{"compound": "Ni₁₀ScY", "space_group": "Pmmm", "method": "r2SCAN", "resistivity times mean free path along worst axis [×10⁻¹⁶ Ω m²]": 12.8, "spin polarisation of current [%]": 13}
{"compound": "Hf₂N₃Sc₄Sn₃", "space_group": "C2/c", "method": "r2SCAN", "resistivity times mean free path along worst axis [×10⁻¹⁶ Ω m²]": 34.8}
{"compound": "Al₅NiSc", "space_group": "P4/mmm", "method": "r2SCAN", "resistivity times mean free path along worst axis [×10⁻¹⁶ Ω m²]": 29.5}
{"compound": "Cr₂V₃W₆", "space_group": "C2/m", "method": "r2SCAN", "resistivity times mean free path along worst axis [×10⁻¹⁶ Ω m²]": 19.9}